DFT results

ordered CdTe$_{0.75}$S$_{0.25}$ in Pmm2, No. 25
functional: r2SCAN+rVV10
stiffness matrix element C$_{11}$: 70.3 GPa
stiffness matrix element C$_{12}$: 28.3 GPa
stiffness matrix element C$_{13}$: 40.7 GPa
stiffness matrix element C$_{22}$: 71.9 GPa
stiffness matrix element C$_{23}$: 40.9 GPa
stiffness matrix element C$_{33}$: 55.6 GPa

ScFe$_{4}$Zn$_{8}$ in I4/mmm, No. 139
functional: r2SCAN
minimum iron–zinc bond distance d$_{min}$: 2.50 Å
minimum scandium–zinc bond distance d$_{min}$: 2.89 Å

double perovskite Sr$_{2}$EuSbO$_{6}$
functional: r2SCAN
zz component of the Sr electric-field-gradient tensor in its principal axis system: -4.92 ×10²¹ V/m²
EFG asymmetry parameter η at the Sr site: 0.15
magnitude of the Sr quadrupole coupling constant: 36.3 MHz
highest ν$_{NQR}$(Sr): 6.04 MHz
zz component of the Sb electric-field-gradient tensor in its principal axis system: 1.13 ×10²¹ V/m²
EFG asymmetry parameter η at the Sb site: 0.98

K$_{2}$Th(AsO$_{4}$)$_{2}$ in P2$_{1}$/c, No. 14
functional: r2SCAN
As 4s orbital occupancy per atom: 0.5
occupied As 4s band center relative to the valence band maximum: -7.43 eV
As 4p orbital occupancy per atom: 1.2
occupied As 4p band center relative to the valence band maximum: -4.02 eV
O 2p orbital occupancy per atom: 4.9
occupied O 2p band center relative to the valence band maximum: -1.68 eV

C12H12CdO6 in C2221
functional: r2SCAN+rVV10
minimum hydrogen–oxygen bond distance d$_{min}$: 0.98 Å
minimum hydrogen–carbon bond distance d$_{min}$: 1.08 Å
minimum carbon–oxygen bond distance d$_{min}$: 1.27 Å
minimum C–C interatomic distance: 1.34 Å
minimum cadmium–oxygen bond distance d$_{min}$: 2.22 Å

BaNi2Al3 in Cmcm
functional: r2SCAN
imaginary part of the dielectric constant due to interband transitions at 3 eV: 13
imaginary part of the dielectric constant due to interband transitions at 5 eV: 7.4

CaLaIr$_{4}$Si$_{4}$ in P4/mmm, No. 123
functional: r2SCAN
imaginary part of the dielectric constant due to interband transitions at 0.5 eV: 17
imaginary part of the dielectric constant due to interband transitions at 0.75 eV: 19
imaginary part of the dielectric constant due to interband transitions at 1 eV: 23
imaginary part of the dielectric constant due to interband transitions at 1.25 eV: 26
imaginary part of the dielectric constant due to interband transitions at 1.5 eV: 17
imaginary part of the dielectric constant due to interband transitions at 2 eV: 15

Cs2Mo3O9(SeO3) in P63
functional: r2SCAN
formation energy from the elements: -2.00 eV per atom

Hf$_{2}$TaIn in P4/mmm, No. 123
functional: r2SCAN
imaginary part of the dielectric constant due to interband transitions at 3 eV: 21
imaginary part of the dielectric constant due to interband transitions at 5 eV: 11

MnCoB in Fmmm, No. 69
functional: r2SCAN
magnitude of the Co quadrupole coupling constant: 11.9 MHz
highest ν$_{NQR}$(Co): 2.46 MHz
zz component of the B electric-field-gradient tensor in its principal axis system: 0.83 ×10²¹ V/m²
EFG asymmetry parameter η at the B site: 0.48
magnitude of the B quadrupole coupling constant: 0.819 MHz
highest ν$_{NQR}$(B): 0.425 MHz

Hf2Co2Si in Cmmm
functional: r2SCAN
minimum cobalt–silicon bond distance d$_{min}$: 2.26 Å
minimum hafnium–cobalt bond distance d$_{min}$: 2.60 Å

Na$_{2}$CrTi$_{2}$Se$_{6}$ in P$\bar{1}$, No. 2
functional: r2SCAN
average partial charge on sodium by Bader partitioning: 0.86 e
average partial charge on chromium by Bader partitioning: 1.27 e
average partial charge on titanium by Bader partitioning: 1.70 e
average partial charge on selenium by Bader partitioning: -1.06 e